First-principles data

We ran r2SCAN+rVV10 on a surface Ta atom (bonded to H and 10 Ta; level with the adsorbate-free surface's top heavy atom) beside reacted Ru(EtCp)2 (split into C14H17Ru (on Ta) and H (on Ta)) on bare Ta(110) slab (coverage 0.81 per nm²) (remark: other products may be lower) and found that its bond length Ta-H is 2.02 Å, its shortest bond length Ta-Ta is 2.78 Å and its longest bond length Ta-Ta is 3.31 Å.